1. Ba2TiVO6 (space group P4/mmm), +1% uniaxial strain along [001]: PBEsol density of states within about 0.2 eV of the Fermi level 0.250 states/eV per atom, spin polarisation near the Fermi level 39.74 %, largest spin moment on one atom 0.545 μB, energy relative to the unstrained cell 0.747 meV/atom, uniaxial stress, positive in tension 2.214 GPa
2. In₂Ag₂SSe₃ (space group C2): PBE volume 28.7 Å³/atom
3. CoFeB₂ (space group Pmn2₁): PBEsol lattice constant a 2.985 Å, lattice constant b 5.215 Å, lattice constant c 3.924 Å, density 7.415 g/cm³, mean distance to the nearest neighbour 1.952 Å, shortest distance from Fe to its first shell of neighbours 2.106 Å
4. Ni₃PtSi₄ (space group Cmc2₁), +1.6% [010] uniaxial strain: WC density of states within about 0.4 eV of the Fermi level 0.301 states/eV per atom, energy relative to the unstrained cell 1.894 meV/atom, uniaxial stress, positive in tension 2.631 GPa
5. BaLiF₃ (space group Pm-3m), [110], [001] shear strain component = +1.5%: PBEsol static dielectric constant 15.1 [experimental value: unstrained BaLiF3 (cubic, Pm-3m): static permittivity = 11.71]
6. Ge4Si (space group Imma), -2.25% biaxial strain in the (010) plane: PBEsol longest distance from Ge to its first shell of neighbours 2.438 Å, strain normal to the (010) plane 1.250 %
7. AlZnScO₄ (space group R3m): PET-OMat-S (machine-learned potential) volume 11.1 Å³/atom
8. SnVSe₃S, ultrathin sheet, isotropic in-plane strain of +1.6%: MACE-MPA-0 (machine-learned potential) energy relative to the unstrained cell 3.533 meV/atom, mean in-plane stress, positive in tension 0.848 N/m